the reaction COH* → CO* + H* on Al-terminated θ-CuAl2(001)
functional: RPBE//rev-vdW-DF2
forward barrier E_a,fwd, referenced to the adsorbed reactant: 1.22 eV

SiHI adsorbed on Mo(321)
functional: RPBE//rev-vdW-DF2
remark: the same calculation in rev-vdW-DF2 missed its lab check; some starts fell apart, so it may be short-lived
formation energy w.r.t. SiH4(g) + HI(g) + H2(g): -2.01 eV

gas-phase abstraction CuCl + H → Cu + HCl
functional: ωB97X-D3(BJ)
entropy change of the reaction at 298 K and 1 bar: 1.0 J/(mol K)
ΣZPE(products) − ΣZPE(reactants): 15.5 kJ/mol

orthorhombic antipolar Hf0.5Zr0.5O2 (space group No. 61, Pbca) containing chromium on 6.25% of its cation sites and charge-balancing oxygen vacancies on 1.56% of its O sites, 0 GPa, Hf15Zr15Cr2O63 quasirandom supercell, single configuration
functional: DFT-PBEsol
remark: not checked against measurements
relative energy with respect to the ferroelectric Pca2_1 phase: -6.2 meV per formula unit

cubic Mg (Im-3m)
functional: TASK
remark: not checked against measurements; the lattice has imaginary phonons at 295 K in one or more functionals
resistivity–mean free path product, constant-λ approximation: 11.3 ×10⁻¹⁶ Ω m²

reaction SiH2N(C(CH3)(NCH(CH3)2))(CH(CH3)2)* → iPr-amd* + SiH2* on Ni/Si-terminated NiSi(010) (axes b < a < c), iPr-amd: N,N'-diisopropylacetamidinate
functional: optB88-vdW//rev-vdW-DF2
remark: the same calculation in rev-vdW-DF2 missed its lab check
forward barrier E_a,fwd, referenced to the adsorbed reactant: 0.84 eV

clean (110) surface of molybdenum in comparison with amorphous HfO2 bearing 6.7 OH per square nanometer, initial uptake of MoCl5 with no inhibitor, precursor partial pressure 10 Pa
functional: transition-state theory on r2SCAN+rVV10 (no better than guessing on published processes)
remark: this method missed its lab check on sticking probabilities; first steps on ideal surfaces, not a film's selectivity; one patch of a glass that a learned potential made; this approach missed its lab check on selectivity; uptake on HfO2 may be too high; uptake on Mo(110) may be too high
log10 of the Mo(110)/HfO2 uptake rate ratio at 250 °C: 0.0
log10 of the Mo(110)/HfO2 uptake rate ratio at 400 °C: 0.0
log10 of the Mo(110)/HfO2 uptake rate ratio at 550 °C: 0.0

the reactant complex of the gas-phase reaction HfI4 + Si(NH2)4 → Hf(NHSi(NH2)3)I3 + HI, singlet; second reactant: a molecular model of an amino group; surface modeled: silicon nitride
functional: ωB97X-D3(BJ)
distance between the H and I atoms that become bonded in the reaction: 3.04 Å
Mayer bond order for the hydrogen–iodine bond established in the course of the reaction: 0.00

Si0.5Ge0.5(100)-2×1 surface with one hydrogen atom bonded to each end of every dimer, reaction Si-H* + aniline → Si-NHPh* + H2, cell footprint 1.22 nm², gas pressure set to 10 Pa
functional: transition-state theory on rev-vdW-DF2//r2SCAN+rVV10
remark: this method missed its lab check on sticking probabilities; one random arrangement of the alloy
Arrhenius activation energy at 250 °C, relative to the adsorbed state: 1.43 eV
log k (base 10, k in s⁻¹) for the surface reaction from the adsorbed state at 250 °C: -2.2
log10 of the back-reaction rate constant in s⁻¹ at 250 °C: -5.7
log10 γ (γ = reaction probability per collision) at 250 °C: -15.7

hexagonal TaN (P-6m2), decohesion between adjacent (11-22) planes, WC-type, cleaved between atomic planes spaced 1.03 Å apart, both surfaces Ta/N-terminated
functional: DFT (r2SCAN)
remark: not checked against measurements
ideal work of separation to form two surfaces relaxed with (1×1) periodicity: 6.75 J/m²
unrelaxed cleavage energy (total for both faces): 7.53 J/m²
theoretical cohesive strength for rigid-block separation: 60.0 GPa
displacement jump at peak traction: 0.51 Å
rigid separation energy per cut bond: 1.64 eV

gaseous Hf(NMe2)(OMe)3
functional: PBE0-D3(BJ)
Hf-L bond length (L bound through N): 2.033 Å
Hf-L bond length (L bound through O): 1.921 Å
intrinsic atomic orbital (IAO) charge of the central Hf atom: 1.53 e
q_Bader(Hf), central atom: 2.62 e

OH⁺ + Te(OH) + 2e⁻ fragmentation channel of gas-phase Te(OH)2 under electron impact
functional: CCSD(T)//ωB97X-D3(BJ)
remark: not checked against measurements
0 K thermochemical limit for the reaction: 15.83 eV

organosilicate glass (SiCOH) with CH3/Si = 1/3 (Si30C10O55H30 model), reaction Si-O + H2O → Si-OH + H-O of one molecule with one Si-O bond, one 1.64 Å bond in a 124° Si–O–Si bridge, selected for low TS energy, attack at the Si center bearing 3 O and 1 C, leaving O shared by 2 Si, evaluated with the still intact molecule next to the bond
functional: r2SCAN+rVV10
remark: the glass is a bond-switching model
distance between the attacked Si and the leaving O: 1.64 Å
Si···O separation of the attacked centre and the guest molecule's O: 3.80 Å
r(O_mol···H_transferred): 0.97 Å
distance between the leaving O and the transferred H: 3.11 Å

bixbyite In2O3 (Ia-3), point defect Cu_In, In site with 6 O ligands, mean bond length 2.19 Å, net spin moment 2 μB when the charge is 0 and 1 μB when it is -1, metastable geometry at charge 0
functional: hybrid DFT (HSE06)
(0/-) acceptor level above the valence band: 1.41 eV
(0/-) acceptor level below the conduction band: 1.20 eV

ZnInGaO4 (R3m), interstitial Ta
functional: DFT (r2SCAN)
remark: the spin is unsure; a lower state may be missing
N_unpaired (q = +4): 1
N_unpaired (q = +3): 0.0

hexagonal GaN (P6_3mc), 1/3[-12-10](10-10) slip, 1.82 Å between the planes across the cut, both in-plane directions elongated by 2%
functional: HSE06 on r2SCAN geometries
remark: not checked against measurements
unstable stacking energy, atoms relaxed laterally as well as along the fault normal: 2660 mJ/m²

aqueous cleavage of the B-O bond of B(OH)2-OPO(OH)2 (a cluster model of borophosphosilicate glass) by HF, explicit solvation by 3 further H2O, 1 mol dm⁻³ etchant, by an associative mechanism
functional: DLPNO-CCSD(T)/CBS//B3LYP-D4 plus ωB97M-V/SMD solvation
remark: this method missed its lab check
ΔG_RC relative to isolated reactants (T = 25 °C): 0.2 kJ/mol
Gibbs free energy of the first transition state (B-F bond formation and H transfer) relative to the separated reactants at 25 °C: 40.1 kJ/mol
free energy ΔG of the reaction intermediate referenced to infinitely separated reactants (adduct, 25 °C): -9.2 kJ/mol
ΔG of TS2 vs. separated reactants (B–O cleavage, 25 °C): 3.5 kJ/mol
ΔG of the product complex vs. separated reactants (25 °C): -13.5 kJ/mol

the gas-phase dissociation MoO2Cl(OEt) → MoOCl(OEt) + O
functional: r2SCAN-D4//ωB97X-D3(BJ)
remark: not checked against measurements
BDE at 0 K: 6.64 eV

4-atom nickel nucleus on the clean AlN(10-10) surface, most favorable adsorption geometry found, cluster unreacted with the surface
functional: rev-vdW-DF2
remark: the same calculation in r2SCAN+rVV10 missed its lab check
binding energy per atom relative to isolated adatoms (positive = bound): 0.85 eV
energy cost of splitting off one atom as an isolated adatom: 0.97 eV
E_form per atom (vs. bulk metal): 1.17 eV
dissociation energy into adsorbed 2-atom and 2-atom clusters: 0.82 eV

La in place of Hf at the 180° domain wall on (010) in polar orthorhombic (Pca21) HfO2, with the tetragonal pattern kept and the polar layers in register, charge -1, defect at (0, 0, 0) of the non-polar parent's cell, one defect per 53 Å² of wall
functional: r2SCAN+rVV10
shortest lanthanum bond at the most stable domain-wall position: 2.23 Å
La Bader charge at the energetically favoured wall site: 2.14 e
shortest lanthanum bond in the energetically preferred domain: 2.22 Å
Bader atomic charge of La in the domain where it is most stable: 2.14 e

the aqueous cleavage of the Si-O bond of Si(OH)2-O in the ring Si(OH)2O(Si(OH)2O) (a cluster model of strained SiO2) by water (helped by H3PO4), 3 further explicit waters, etchant at 1 mol/L, associative path
functional: ωB97M-V/C-PCM//B3LYP-D4
remark: this method missed its lab check
ΔG_RC relative to isolated reactants (T = 25 °C): 28.7 kJ/mol
Gibbs free energy of the first transition state (Si-O bond formation) relative to the separated reactants at 25 °C: 35.8 kJ/mol
Gibbs free energy at 25 °C of adduct intermediate Int1 referenced to the infinitely separated reactants: 13.6 kJ/mol
relative Gibbs energy of the adduct INT2 (25 °C, separated reactants as zero): 37.2 kJ/mol
ΔG of the product complex vs. separated reactants (25 °C): -74.1 kJ/mol

ligand substitution reaction [Y(H2O)8]³⁺ + NH3 → [Y(NH3)(H2O)7]³⁺ + H2O in water
functional: r2SCAN-D4/SMD//B3LYP-D4 with no outer waters
remark: the same calculation in ωB97M-V/SMD missed its lab check; the method's mean absolute error on like measurements is 8.8 log units
log10 of the association constant at 25 °C: 1.6

a free-standing (111) film of 3 cation layers cut from polar orthorhombic (Pca21) HfO2, polar axis c, bare
functional: r2SCAN+rVV10
remark: not checked against measurements
layer-averaged cation Bader charge (cation layer 1, numbered from the positive face of the polarisation): 2.63 e
layer-averaged cation Bader charge (cation layer 2, numbered from the positive face of the polarisation): 2.66 e
layer-averaged cation Bader charge (cation layer 3, numbered from the positive face of the polarisation): 2.64 e

TaSi2 (P6222), 0.2 at.% excess Si
functional: PBEsol + transition-state theory with r2SCAN vibrations
remark: the same calculation in r2SCAN missed its lab check on diffusion in compounds; a lower path may exist
diffusion activation energy Q of Ta in the c direction at 300 °C (net atomic transport, not tracer): 4.51 eV
base-10 logarithm of the net-transport diffusion coefficient of tantalum along [001], as distinct from its tracer value, in cm²/s at 100 °C: -64.9
base-10 logarithm of the net-transport diffusion coefficient of tantalum along [001], as distinct from its tracer value, in cm²/s at 300 °C: -43.5
base-10 logarithm of the net-transport diffusion coefficient of tantalum along [001], as distinct from its tracer value, in cm²/s at 400 °C: -37.6